Calculated properties

Calculations on the (31-1) surface of Sc3Te2S2 [C2/m] with r²SCAN yield a work function Φ of 4.07 eV.

With r²SCAN, we obtain for a CaTi₂N₃(101) slab [Immm, No. 71] a work function Φ of 2.60 eV.

Calculations on a Zr₄GaC₂(20-21) slab [P6₃/mmc, No. 194] with r²SCAN+rVV10 yield a work function Φ of 3.33 eV.

Calculations on a Sr₅Rh₁₄B₁₀(010) slab [Fmmm, No. 69] with r²SCAN yield a work function Φ of 2.96 eV.

Calculations on an A15 Nb₃Te(310) slab with r²SCAN+rVV10 yield a work function Φ of 3.93 eV.

With r²SCAN+rVV10, we obtain for a Sc₃Te(112) slab [Cmcm, No. 63] a work function Φ of 3.34 eV.

With r²SCAN+rVV10, we obtain for a HfCuSiAs(111) slab [P4/nmm, No. 129] a work function Φ of 4.42 eV.

With r²SCAN, we obtain for the (110) surface of Ta3Al2C [P4132] a work function Φ of 4.23 eV.

Calculations on a LaCoGe(001) slab [P4/nmm, No. 129] (spin-unpolarized) with r²SCAN yield a work function Φ of 2.14 eV.

With r²SCAN, we obtain for a Ca₃Pt₂Si₂(110) slab [Pbcm, No. 57] a work function Φ of 3.11 eV.

Calculations on the (01-15) surface of ScTi2N2 [R-3m] with r²SCAN+rVV10 yield a work function Φ of 3.55 eV.

Calculations on a Ho₂NiSi₃(111) slab [Fmmm, No. 69] (spin-unpolarized) with r²SCAN yield a work function Φ of 4.08 eV.

With PBEsol, we obtain for the (120) surface of Hf4NiGe4 [Pnma] (no spin) a work function Φ of 4.16 eV.

Calculations on a HfTi₄N₄(001) slab [I4/m, No. 87] with r²SCAN+rVV10 yield a work function Φ of 2.89 eV.

With r²SCAN, we obtain for the (10-17) surface of Ti5C4O [R-3m] a work function Φ of 3.83 eV.

Calculations on a Rh₂Zn₃Sn₂(0001) slab [P6₃/mmc, No. 194] with r²SCAN yield a work function Φ of 4.21 eV.

Calculations on the (10-10) surface of Sc3GeN2 [P63/mmc] with r²SCAN yield a work function Φ of 2.94 eV.

With r²SCAN, we obtain for a Pt₂Ga(610) slab [Pmma, No. 51] a work function Φ of 5.19 eV.

With r²SCAN, we obtain for a Mn₄Fe₃Al(112) slab [Immm, No. 71] a work function Φ of 4.20 eV.

With r²SCAN, we obtain for a Ti₂Ge₃(130) slab [Cmce, No. 64] a work function Φ of 4.48 eV.

Calculations on an Y₃Pd₄(11-20) slab [R-3, No. 148] with r²SCAN yield a work function Φ of 3.81 eV.

With RPBE, we obtain for the (10-11) surface of ErMn6Sn6 [P6/mmm] a work function Φ of 4.18 eV.

With r²SCAN+rVV10, we obtain for a NaCl-type tin arsenide(210) slab a work function Φ of 4.50 eV.

With r²SCAN+rVV10, we obtain for a Zr₅TaSi₄(110) slab [P4/m, No. 83] a work function Φ of 4.07 eV.

With PBEsol, we obtain for the (100) surface of Tc5Si3 [I4/mcm] a work function Φ of 4.58 eV.

With r²SCAN, we obtain for a Lu₂Ag₂Sn(221) slab [P4/mbm, No. 127] a work function Φ of 3.58 eV.

With r²SCAN, we obtain for the (11-1) surface of Mn8CoNi9Al18 [C2/m] a work function Φ of 4.71 eV.

Calculations on the (110) surface of Ti8FeCu3 [P4/mmm] (no spin) with r²SCAN yield a work function Φ of 4.03 eV.

With r²SCAN, we obtain for the (116) surface of TaNi7P2 [I4/mmm] (no spin) a work function Φ of 4.95 eV.

With r²SCAN, we obtain for a Nd₂Au₅Zn₅(112) slab [Pmmm, No. 47] a work function Φ of 3.87 eV.

With r²SCAN+rVV10, we obtain for an Au₂TlBi₂(20-1) slab [C2/m, No. 12] a work function Φ of 4.05 eV.

With r²SCAN, we obtain for the (1-14) surface of Pd13B2 [P-1] a work function Φ of 5.05 eV.